compound	functional	result
Fm-3m LiCl(100) on Fm-3m MgS(100)	r²SCAN+rVV10 with HSE06 band edges	valence band step from MgS to LiCl -2.49 eV; conduction band step from MgS to LiCl 1.57 eV
R-3m TlBiTe2(10-14) on P-4m2 InGaP2(112) [zincblende (110)]	r²SCAN+rVV10 with HSE06 band edges	valence band step from InGaP₂ to TlBiTe₂ 0.212 eV; conduction band step from InGaP₂ to TlBiTe₂ -1.37 eV
P63mc AlN(10-10) on F-43m BN(111)A, fit 4	r²SCAN+rVV10 with HSE06 band edges	valence band step from BN to AlN 0.285 eV; conduction band step from BN to AlN 0.138 eV
cubic CdS (110)/ZnAl₂O₄ (110)	r²SCAN+rVV10 with HSE06 band edges	valence band step from ZnAl₂O₄ to CdS 1.54 eV; conduction band step from ZnAl₂O₄ to CdS -2.39 eV